Computed values

- gaseous Ta(NtBu)(NH2)⁻, doublet, anion of: amido(tert-butylimido)tantalum: ωB97X-D3(BJ) distance from the Ta centre to the nearest ligand N atom 1.807 Å, largest Ta–N separation between centre and ligand 2.050 Å, N–Ta–N interatomic angle 141 deg
- monoclinic HfO2 [P21/c], silver-on-hafnium substitution (Ag_{Hf}), charge -1: r²SCAN (remark: such values missed their lab check, which had only other elements) initial-state Hf 4f BE shift vs. pristine bulk (one atom, 4.0 Å from defect center) -0.40 eV
- B3 AlSb, germanium-on-aluminum substitution (Ge_{Al}): HSE06 (remark: this method missed its lab check) maximum stable charge state 1 e, lowest stable charge state q -1 e
- diamond cubic Si, cadmium in an interstitial position (Cd_{i}), net spin 1 μB at charge +1 and 0 μB at charge 0, in a metastable form at charge +1: DD-r²SCAN (remark: one charge is never the lowest (negative U)) ΔQ in the one-dimensional configuration coordinate diagram (+1/0) 15.26 amu^½ Å, maximum atomic displacement between charge states +1 and 0 1.38 Å
- an O vacancy holding one H in amorphous Ga-Zn oxide (Ga:Zn = 2:1), charge -1, with H bonded to Ga at 1.65 Å, Ga at 1.79 Å, and 2.54 Å from the nearest O: r²SCAN (remark: a learned potential made the glass; this method's wavenumbers just missed their lab check) maximum harmonic vibrational wavenumber of H 1583 cm^-1, net Bader charge of H -0.49 e
- reaction MoH2(Cp)* → MoH2* + (Cp)* on Si-terminated Mo3Si(110): harmonic transition-state theory on RPBE//rev-vdW-DF2 log₁₀ of the forward rate constant kf (s⁻¹) at 200 °C -12.6, log₁₀ of the forward rate constant kf (s⁻¹) at 300 °C -8.1, log₁₀ of the forward rate constant kf (s⁻¹) at 400 °C -5.0, log10 of the backward rate constant in site⁻¹ s⁻¹ at 300 °C and unit coverages 6.6
- a-InGaZnO4 at a low density of 5.24 g/cm³, Ga atom (bonded to 4 O; 3.25 Å from the defect) at an O vacancy (charge 0; the missing O was bonded to 2 Ga and 1 Zn; nearest metals Ga at 1.6 Å, Ga at 1.7 Å, Zn at 2.6 Å, Ga at 3.3 Å and Zn at 3.5 Å): LAK on r²SCAN geometries (remark: such values missed their lab check; a learned potential made the glass) C_Q (e²qQ/h) of ⁷¹Ga 12.6 MHz
- reaction Ti(N(CH3)2)3(Cp)* → Ti(CH3NCH2)(N(CH3)2)2(Cp)* + H* on Al-terminated γ-TiAl(110): harmonic transition-state theory on rev-vdW-DF2 (remark: this method missed its lab check on barriers) log₁₀ of the forward rate constant kf (s⁻¹) at 200 °C 2.9, log₁₀ of the forward rate constant kf (s⁻¹) at 300 °C 4.6, log₁₀ of the forward rate constant kf (s⁻¹) at 400 °C 5.7, log10 of the backward rate constant in site⁻¹ s⁻¹ at 300 °C and unit coverages 3.2, log₁₀ of the surface reaction probability per collision from the gas phase at 300 °C -7.2
- Sb substituting for Si at the (112)[1-10] symmetric tilt grain boundary in C11b MoSi2, one solute atom per 0.82 nm²: RPBE (remark: not checked against measurements) free-surface minus interface segregation energy per solute atom (Rice-Wang, negative = embrittling), with the most stable site on either fracture surface -1.82 eV
- clean Cu(111) surface, reaction [C4H9S]* + CoCp2 → C5H5* + [C4H9S]Co(C5H5) (CoCp2 = bis(cyclopentadienyl)cobalt) at a full inhibitor layer of butanethiol (bound by BuSH → C4H9S* + ½ H2; 6.1 per nm²), 1.48 nm² cell: optB88-vdW//r²SCAN+rVV10 (remark: not checked against measurements; an inhibitor lifts off the surface, over an unknown barrier; from a constrained structure, not a true saddle) transition-state energy relative to the separated reactants 3.38 eV, activation barrier relative to the adsorbed state 3.88 eV
- isolated neutral H–K atom pair, lowest electronic state found, spin-unrestricted: scalar-relativistic r²SCAN expectation value of the S² operator with the atoms 1.2 Å apart 0.00, expectation value of the S² operator with the atoms 1.3 Å apart 0.00, expectation value of the S² operator with the atoms 1.4 Å apart 0.00, expectation value of the S² operator with the atoms 1.5 Å apart 0.00, expectation value of the S² operator with the atoms 1.6 Å apart 0.00, expectation value of the S² operator with the atoms 1.8 Å apart 0.00
- tetragonal (P42/nmc) HfO2 with Gd on 12.5% of the cation sites and compensating vacancies on 3.12% of the O sites, clamped to the polar phase's (001) plane at 0% biaxial strain, in its own lowest orientation, one quasi-random Hf28Gd4O62 cell: r²SCAN+rVV10 (remark: the tetragonal cell is distorted, and is tetragonal only on average) mean Born charge of gadolinium 3.99 e, mean Born charge of hafnium 5.15 e, mean Born charge of oxygen -2.58 e